DFT results

Crystal & Space group & System & Theory & Remark & Surface energy [J/m²] \\
\hline
orthorhombic LiIO₃ & Pnma, orthorhombic & (100) facet & r2SCAN & - & 0.36 \\
BeAl2C2 & R3m & (01-15) surface & r2SCAN & - & 2.15 \\
Li2SrBr4 & Cmc21 & (001) surface & r2SCAN & - & 0.22 \\
rhombohedral GeSe & - & (011̄2) facet & r2SCAN+rVV10 & - & 0.35 \\
trigonal Sm₂TaC₂N & P3̄m1, trigonal & (101̄0) facet & r2SCAN & - & 1.26 \\
MgZrRh2 & Fm-3m & (331) surface & r2SCAN & - & 2.06 \\
Al2Te3 & Cc & (100) surface & r2SCAN+rVV10 & may be polar & 0.52 \\
monoclinic ZrGe₈Si₃Se₂₄ & C2, monoclinic & (201) facet & r2SCAN+rVV10 & perhaps lowered by a distortion & 0.57 \\